We ran PBEsol on In4P2AsSb in P3m1 and found that its Hill-averaged shear modulus G_H is 24.38 GPa, its VRH Young's modulus is 63.80 GPa, its C11 is 89.17 GPa, its C12 is 43.36 GPa, its C13 is 31.45 GPa and its C33 is 109.1 GPa.
We ran SevenNet-0 (machine-learned potential) on Mg2Zn5Se2Te5 in R3m and found that its Hill-averaged shear modulus G_H is 15.86 GPa, its VRH Young's modulus is 42.36 GPa, its C11 is 67.35 GPa, its C12 is 31.62 GPa, its C13 is 28.45 GPa and its C33 is 74.46 GPa.
We ran PBEsol on Zn5Cd2MgSe8 in P3m1, trigonal and found that its Hill-averaged shear modulus G_H is 21.09 GPa, its VRH Young's modulus is 56.40 GPa, its C11 is 86.23 GPa, its C12 is 44.75 GPa and its C13 is 37.70 GPa.
We ran SevenNet-0+D3(BJ) (machine-learned potential) on Ag4LiF5 in I4/m, tetragonal (remark: doubtful: the cell is unstable against strain in DFT) and found that its Hill-averaged shear modulus G_H is 11.66 GPa, its VRH Young's modulus is 32.23 GPa, its C11 is 70.66 GPa, its C12 is 46.58 GPa, its C13 is 34.94 GPa and its C33 is 49.06 GPa.
When Sn4Te4SeS in P2/m, monoclinic is calculated with vdW-DF2 (remark: doubtful: this method may have relaxed the cell to another structure than the given one), the Hill-averaged shear modulus G_H is 4.77 GPa and the VRH Young's modulus is 13.48 GPa.
When Ga4InBSb6 in P3m1, trigonal is calculated with PBEsol, the Hill-averaged shear modulus G_H is 28.95 GPa, the VRH Young's modulus is 73.50 GPa, the C11 is 92.01 GPa, the C12 is 34.96 GPa, the C13 is 28.18 GPa and the C33 is 112.0 GPa.
When tetragonal perovskite TiSnO3 is calculated with r²SCAN, the Hill-averaged shear modulus G_H is 39.31 GPa, the VRH Young's modulus is 100.8 GPa, the C11 is 196.7 GPa, the C12 is 90.54 GPa, the C13 is 56.22 GPa and the C33 is 58.69 GPa.
When Pb2Cu2ScCa in P-3m1, trigonal is calculated with MACE-MPA-0 (machine-learned potential), the Hill-averaged shear modulus G_H is 28.49 GPa, the VRH Young's modulus is 72.03 GPa, the C11 is 124.0 GPa, the C12 is 38.33 GPa, the C13 is 31.33 GPa and the C33 is 52.28 GPa.
We ran PBEsol on CdZnMg4O6 in C2/m, monoclinic and found that its Hill-averaged shear modulus G_H is 90.22 GPa, its VRH Young's modulus is 227.3 GPa, its maximum phonon frequency at Γ (simulation cell) is 552.9 cm-1, its ΔE_mix vs. Immm Mg2CdO3 and Immm Mg2ZnO3 is 7.013 meV per atom, its Poisson's ratio ν_H in the Hill approximation is 0.260 and its longitudinal wave velocity of the polycrystalline aggregate is 7.386 km/s.
When MoNb4 in I4/m, tetragonal is calculated with PET-OMAD-S (machine-learned potential), the Hill-averaged shear modulus G_H is 41.05 GPa, the VRH Young's modulus is 113.8 GPa, the C11 is 226.0 GPa, the C12 is 148.2 GPa, the C13 is 124.7 GPa and the C33 is 253.3 GPa.
When Al3BN2P2 in P-4m2 is calculated with PET-OMAD-S (machine-learned potential), the Hill-averaged shear modulus G_H is 72.86 GPa, the VRH Young's modulus is 187.4 GPa, the C11 is 234.4 GPa, the C12 is 79.60 GPa, the C13 is 115.4 GPa and the C33 is 227.4 GPa.
We ran PBEsol on SnZnAgRu in F-43m, cubic (remark: doubtful: differences from other cells or methods may come from unequal k-meshes, smearings or other settings) and found that its Hill-averaged shear modulus G_H is 21.09 GPa, its VRH Young's modulus is 60.39 GPa, its C11 is 149.9 GPa, its C12 is 145.6 GPa and its C44 is 60.25 GPa.
When AuPtIrMn in Pmmm, orthorhombic is calculated with PET-OMat-S (machine-learned potential) (remark: not the ground state), the Hill-averaged shear modulus G_H is 77.77 GPa, the VRH Young's modulus is 203.8 GPa, the Poisson's ratio ν_H in the Hill approximation is 0.311, the longitudinal wave velocity of the polycrystalline aggregate is 4.039 km/s, the transverse sound velocity v_t of the polycrystalline aggregate is 2.117 km/s and the θ_D from elastic constants is 284.0 K.
We ran PBEsol on TlRbO2 in R3m, rhombohedral and found that its Hill-averaged shear modulus G_H is 26.81 GPa, its VRH Young's modulus is 72.13 GPa, its C11 is 129.0 GPa, its C12 is 70.15 GPa and its C13 is 36.99 GPa.
We ran PBEsol on WTiC in Pmn21, orthorhombic and found that its Hill-averaged shear modulus G_H is 140.2 GPa, its VRH Young's modulus is 357.7 GPa, its Poisson's ratio ν_H in the Hill approximation is 0.275, its longitudinal wave velocity of the polycrystalline aggregate is 6.416 km/s, its transverse sound velocity v_t of the polycrystalline aggregate is 3.572 km/s and its θ_D from elastic constants is 513.4 K.
We ran PET-OMat-S (machine-learned potential) on In4AlN5 in I-4m2 and found that its Hill-averaged shear modulus G_H is 62.44 GPa, its VRH Young's modulus is 161.5 GPa, its C11 is 231.7 GPa, its C12 is 52.27 GPa, its C13 is 107.3 GPa and its C33 is 174.1 GPa.
When CrP2 in P-6m2, hexagonal is calculated with BEEF-vdW, the Hill-averaged shear modulus G_H is 73.99 GPa, the VRH Young's modulus is 187.1 GPa, the C11 is 168.9 GPa, the C12 is 82.10 GPa, the C13 is 83.89 GPa and the C33 is 450.7 GPa.
We ran MACE-MPA-0 (machine-learned potential) on CaRhSi in P4/nmm and found that its Hill-averaged shear modulus G_H is 41.14 GPa, its VRH Young's modulus is 104.7 GPa, its C11 is 149.2 GPa, its C12 is 56.05 GPa, its C13 is 53.17 GPa and its C33 is 88.66 GPa.
When GdSbO4 in P2/c, monoclinic is calculated with r²SCAN, the Hill-averaged shear modulus G_H is 73.57 GPa, the VRH Young's modulus is 186.2 GPa, the maximum spin magnetic moment on a single atom is 6.916 Bohr magnetons, the Poisson's ratio ν_H in the Hill approximation is 0.266, the longitudinal wave velocity of the polycrystalline aggregate is 5.601 km/s and the transverse sound velocity v_t of the polycrystalline aggregate is 3.164 km/s.
We ran MACE-MPA-0+D3(BJ) (machine-learned potential) on Zn2HgCdTeSe3 in Cm, monoclinic and found that its Hill-averaged shear modulus G_H is 14.67 GPa, its VRH Young's modulus is 40.10 GPa, its maximum phonon frequency at Γ (simulation cell) is 194.6 cm-1, its ΔE_mix vs. P-42m CdHgZn2Se4 and P-42m CdHgZn2Te4 is 15.97 meV per atom, its Poisson's ratio ν_H in the Hill approximation is 0.367 and its longitudinal wave velocity of the polycrystalline aggregate is 3.368 km/s.
We ran MACE-MPA-0 (machine-learned potential) on NaCsPH in P3m1, trigonal and found that its Hill-averaged shear modulus G_H is 10.13 GPa, its VRH Young's modulus is 25.02 GPa, its C11 is 41.66 GPa, its C12 is 13.74 GPa, its C13 is 7.80 GPa and its C33 is 16.47 GPa.
When MoTi3Hf2N6 in P-3m1, trigonal is calculated with PET-MAD-S 1.6 (machine-learned potential), the Hill-averaged shear modulus G_H is 126.4 GPa, the VRH Young's modulus is 323.2 GPa, the C11 is 383.1 GPa, the C12 is 133.5 GPa, the C13 is 195.4 GPa and the C33 is 384.0 GPa.
We ran SevenNet-0+D3(BJ) (machine-learned potential) on Hf2GeSiO8 in C2/m, monoclinic and found that its Hill-averaged shear modulus G_H is 116.1 GPa, its VRH Young's modulus is 299.6 GPa, its Poisson's ratio ν_H in the Hill approximation is 0.290, its longitudinal wave velocity of the polycrystalline aggregate is 7.160 km/s, its transverse sound velocity v_t of the polycrystalline aggregate is 3.895 km/s and its θ_D from elastic constants is 589.1 K.
When MgSrRh4 in F-43m is calculated with PET-OMAD-S (machine-learned potential), the Hill-averaged shear modulus G_H is 19.30 GPa, the VRH Young's modulus is 55.48 GPa, the C11 is 150.8 GPa, the C12 is 144.8 GPa, the C44 is 50.95 GPa and the Poisson's ratio ν_H in the Hill approximation is 0.437.